Computed values

The (101) surface of Ba4Sr4Ca5 (I4/m) (11.0 Å film) was studied in HSE06, where its work function Φ equals 2.5 eV.
Within HSE12s, NiPt$_{2}$Fe$_{3}$(010) surface (C2/m) (7.9 Å thick layer) is found to have a work function Φ of 4.2 eV.
RhRu$_{5}$(10$\bar{1}$0) surface (R32) (4.0 Å thick layer) was studied in PBEsol, where its work function Φ equals 4.6 eV.
Al$_{5}$Ni(10$\bar{1}$0) surface (P$\bar{3}$m1) (7.3 Å thick layer) was studied in MS0, where its work function Φ equals 4.2 eV.
Al$_{2}$Ir$_{6}$B(111) surface (Fm$\bar{3}$m) (18.1 Å thick layer) was studied in r2SCAN+rVV10, where its work function Φ equals 5.5 eV.
Cu$_{2}$AgMg(100) surface (I$\bar{4}$m2) (9.6 Å thick layer) was studied in r2SCAN, where its work function Φ equals 4.0 eV.
ZnCa$_{4}$Sr$_{3}$(110) surface (P4/mmm) (8.2 Å thick layer) was studied in HSE06, where its work function Φ equals 2.7 eV.
Within PBEsol, the (10-10) surface of Sc4Rh2CuZn (R-3m) (3.9 Å film) is found to have a work function Φ of 3.2 eV.